single layer of MoS2, one impact of a neutral 25 eV H atom, incident along the normal, on a line that passes 1.44 Å from S at the top and 1.89 Å from S at the top, slab at 0 K
functional: r²SCAN molecular dynamics
remark: not checked against measurements; one trajectory, not a mean
number of the slab's bonds left broken: 0.00

uncovered W(100) substrate, one impact of a neutral 25 eV He atom, incident along the normal, on a line that passes 1.46 Å from W at the top and 1.59 Å from W at the top, slab at 0 K
functional: RPBE molecular dynamics
remark: not checked against measurements; the slab relaxed to another structure in this functional; one trajectory, not a mean
number of the slab's bonds left broken (between the atoms that remain, after relaxing): 0.00

bare Si(100), with buckled dimers (p(2×2)), one impact of a neutral 25 eV H atom, incident along the normal, aimed at a point 0.1 Å from the highest Si atom, on a line that passes 0.10 Å from Si at the top and 1.82 Å from Si 1.4 Å below the top, slab at 0 K
functional: r²SCAN molecular dynamics
remark: not checked against measurements; the pseudopotentials make the closest collision's repulsion too low; one trajectory, not a mean
number of the slab's bonds left broken (between the atoms that remain, after relaxing): 0.00

uncovered Pt(111) substrate, one impact of a neutral 14.3 eV Xe atom, incident at 45° from the normal, on a line that passes 1.69 Å from Pt at the top and 0.41 Å from Pt at the top, slab at 0 K
functional: r²SCAN molecular dynamics
remark: not checked against measurements; one trajectory, not a mean
number of the slab's bonds left broken: 0.00

clean m-HfO2(-111), one impact of a neutral 25 eV Ar atom, incident along the normal, aimed at a point 0.1 Å from the highest Hf atom, on a line that passes 1.69 Å from O at the top and 0.10 Å from Hf 0.9 Å below the top, slab at 0 K
functional: r²SCAN molecular dynamics
remark: not checked against measurements; one trajectory, not a mean
number of the slab's bonds left broken: 0.00